First-principles data

With LAK on r2SCAN geometries, we obtain for an O atom (bonded to 3 In; 3.24 Å from the defect) at an O vacancy (charge +2; the missing O was bonded to 1 In and 2 Ga; nearest metals Ga at 2.4 Å, In at 2.5 Å, Ga at 2.5 Å, In at 3.1 Å and Ga at 3.6 Å) in non-crystalline In-Ga oxide of metal composition In:Ga = 1:2 (remark: such values missed their lab check; a learned potential made the glass; includes a lasting rearrangement of the glass) a ¹⁷O quadrupole coupling constant (C_Q) of -3.07 MHz. Calculations on an O atom (bonded to 3 In at 2.06 to 2.09 Å) in non-crystalline In-Zn oxide of metal composition In:Zn = 2:1 (defect-free, quenched sample 8) with r2SCAN with semicore states (remark: such values missed their lab check; a learned potential made the glass) yield a ¹⁷O quadrupole coupling constant (C_Q) of 5.16 MHz. With r2SCAN meta-GGA, we obtain for an O atom (bonded to 1 Ga and 3 Zn; 2.99 Å from the defect) at an O vacancy (charge 0; the missing O was bonded to 4 Zn; nearest metals Zn at 1.6 Å, Zn at 1.8 Å, Zn at 1.9 Å, Zn at 2.6 Å and Ga at 3.5 Å) in amorphous InGaZnO_x (In/Ga/Zn molar ratio 1/3/6) (remark: such values missed their lab check; a learned potential made the glass) a ¹⁷O quadrupole coupling constant (C_Q) of 4.07 MHz and an asymmetry η$_{Q}$ of the quadrupole coupling tensor of 0.40. Calculations on an O atom (bonded to 2 In and 1 Zn; 3.74 Å from the defect) at an O vacancy (charge +2; the missing O was bonded to 3 In and 1 Zn; nearest metals In at 2.2 Å, In at 2.3 Å, Zn at 2.7 Å, In at 2.7 Å and In at 3.4 Å) in non-crystalline In-Zn oxide of metal composition In:Zn = 5:1 with HSE06 on r2SCAN geometries (remark: such values missed their lab check; a learned potential made the glass) yield a ¹⁷O quadrupole coupling constant (C_Q) of 5.00 MHz.